Na$_3$AgF$_7$ (space group Cm) was studied in r²SCAN, where its Neel temperature equals 10 K, its mean-field transition temperature T$_{MF}$ equals 15 K, its Weiss temperature θ$_W$ equals -12 K, its width of the magnon spectrum equals 8.9 meV, its maximum spin-wave velocity equals 4.5 km s⁻¹ and its lowest magnon velocity equals 1.7 km s⁻¹.